[PET-OMat-S (machine-learned potential)] PdPt₄Ni₃ (I4/mmm): elastic tensor component C44 = 95.89 GPa, polycrystalline Poisson's ratio ν (Hill average) = 0.340, aggregate compressional wave velocity V_P = 4.397 km s⁻¹, aggregate shear-wave velocity V_S = 2.166 km s⁻¹, Θ_D (elastic) = 301.3 K
[PET-OMat-S (machine-learned potential)] Ta2Pd (I4/mcm): elastic tensor component C44 = 70.45 GPa, polycrystalline Poisson's ratio ν (Hill average) = 0.350, aggregate compressional wave velocity V_P = 4.461 km s⁻¹, aggregate shear-wave velocity V_S = 2.145 km s⁻¹, Θ_D (elastic) = 276.4 K
[PET-OMat-S (machine-learned potential)] TiNb₂C₂ (P4/mbm): elastic tensor component C44 = 127.4 GPa, polycrystalline Poisson's ratio ν (Hill average) = 0.267, aggregate compressional wave velocity V_P = 7.510 km s⁻¹, aggregate shear-wave velocity V_S = 4.236 km s⁻¹, Θ_D (elastic) = 616.7 K
[SevenNet-0 (machine-learned potential)] V₄SnC₂Se (P-6m2): elastic tensor component C44 = 33.62 GPa, polycrystalline Poisson's ratio ν (Hill average) = 0.378, aggregate compressional wave velocity V_P = 5.925 km s⁻¹, aggregate shear-wave velocity V_S = 2.623 km s⁻¹, Θ_D (elastic) = 376.5 K
[PET-OMat-S (machine-learned potential)] FePd₆Cu (P4/mmm): elastic tensor component C44 = 84.25 GPa, polycrystalline Poisson's ratio ν (Hill average) = 0.336, aggregate compressional wave velocity V_P = 4.491 km s⁻¹, aggregate shear-wave velocity V_S = 2.233 km s⁻¹, Θ_D (elastic) = 305.4 K
[DFT (PBEsol)] CdHg₂ZnTe₄ (I-4): elastic tensor component C44 = 22.72 GPa, polycrystalline Poisson's ratio ν (Hill average) = 0.336, aggregate compressional wave velocity V_P = 3.069 km s⁻¹, aggregate shear-wave velocity V_S = 1.526 km s⁻¹, Θ_D (elastic) = 159.4 K
[MACE-MPA-0 (machine-learned potential)] RhPtCuAl6 (P4mm): elastic tensor component C44 = 46.97 GPa, polycrystalline Poisson's ratio ν (Hill average) = 0.316, aggregate compressional wave velocity V_P = 5.703 km s⁻¹, aggregate shear-wave velocity V_S = 2.959 km s⁻¹, Θ_D (elastic) = 383.5 K
[MACE-MPA-0 (machine-learned potential)] Pt₂CoNi₉ (P4/mmm): elastic tensor component C44 = 128.7 GPa, polycrystalline Poisson's ratio ν (Hill average) = 0.306, aggregate compressional wave velocity V_P = 5.516 km s⁻¹, aggregate shear-wave velocity V_S = 2.916 km s⁻¹, Θ_D (elastic) = 426.0 K
[MACE-MPA-0 (machine-learned potential)] Cr₄BC (I422): elastic tensor component C44 = 215.1 GPa, polycrystalline Poisson's ratio ν (Hill average) = 0.247, aggregate compressional wave velocity V_P = 9.317 km s⁻¹, aggregate shear-wave velocity V_S = 5.403 km s⁻¹, Θ_D (elastic) = 860.1 K
[MACE-MPA-0 (machine-learned potential)] Ag2In2SnSb (R3m): elastic tensor component C44 = 12.74 GPa, polycrystalline Poisson's ratio ν (Hill average) = 0.410, aggregate compressional wave velocity V_P = 2.850 km s⁻¹, aggregate shear-wave velocity V_S = 1.112 km s⁻¹, Θ_D (elastic) = 126.3 K
[PET-MAD-S 1.6 (machine-learned potential)] SrPdBr₆ (R-3m): elastic tensor component C44 = 18.52 GPa, polycrystalline Poisson's ratio ν (Hill average) = 0.084, aggregate compressional wave velocity V_P = 2.251 km s⁻¹, aggregate shear-wave velocity V_S = 1.518 km s⁻¹, Θ_D (elastic) = 153.6 K
[Stillinger-Weber (force field)] Cd₇ZnSeTe₇ (R3m): elastic tensor component C44 = 18.47 GPa, polycrystalline Poisson's ratio ν (Hill average) = 0.300, aggregate compressional wave velocity V_P = 3.542 km s⁻¹, aggregate shear-wave velocity V_S = 1.893 km s⁻¹, Θ_D (elastic) = 197.4 K
[PET-OMAD-S (machine-learned potential)] ZrTa₃Si₂C₆ (P3m1): elastic tensor component C44 = 53.06 GPa, polycrystalline Poisson's ratio ν (Hill average) = 0.332, aggregate compressional wave velocity V_P = 6.070 km s⁻¹, aggregate shear-wave velocity V_S = 3.046 km s⁻¹, Θ_D (elastic) = 431.3 K
[rev-vdW-DF2] WZrSTe₃ (P3m1): elastic tensor component C44 = 15.92 GPa, polycrystalline Poisson's ratio ν (Hill average) = 0.251
[PET-OMat-S (machine-learned potential)] MnNi₂Sb (P4/mmm): elastic tensor component C44 = 64.50 GPa, maximum zone-centre vibrational frequency of the computational cell = 246.3 1/cm, polycrystalline Poisson's ratio ν (Hill average) = 0.278, aggregate compressional wave velocity V_P = 4.106 km s⁻¹, aggregate shear-wave velocity V_S = 2.277 km s⁻¹, Θ_D (elastic) = 316.1 K
[MACE-MPA-0 (machine-learned potential)] dicobalt boride (P6₃/mmc): elastic tensor component C44 = 112.8 GPa, polycrystalline Poisson's ratio ν (Hill average) = 0.292, aggregate compressional wave velocity V_P = 6.712 km s⁻¹, aggregate shear-wave velocity V_S = 3.639 km s⁻¹, Θ_D (elastic) = 579.7 K